DFT results

## Si(001)-(2×1):H at an in-plane strain of −3.0%, reaction H* + H* → H2(g) (recombinative desorption) at neighbouring atoms of two dimers in one row (Si-H and Si-H), cell cross-section 2.22 nm² parallel to the surface
transition-state theory on rev-vdW-DF2//r2SCAN+rVV10 results
remark: r2SCAN+rVV10 missed its lab check on barriers
log10(k/s⁻¹) at 400 °C: -1.2
log10(k/s⁻¹) at 600 °C: 2.4
log10(k/s⁻¹) at 800 °C: 4.7
log10(k/s⁻¹) at 1000 °C: 6.2